DFT results

compound	symmetry	case	theory	result
Al5As6Ga	No. 25	-1.2% biaxial strain in the (001) plane	PET-OMAD-S (machine-learned potential)	volume per atom 22.6 Å^3/atom
CdPb2S4Sn	No. 12	-	DFT (r2SCAN)	lowest zone-center optical phonon frequency (negative if imaginary) 44.24 1/cm